Computed values

Calculations on Na2CaUF8 (I-4m2, no. 119) with r2SCAN+U yield an E_form of -3.77 eV per atom.

Calculations on BaPt2S3 (P41212) with r2SCAN yield an E_form of -1.18 eV per atom.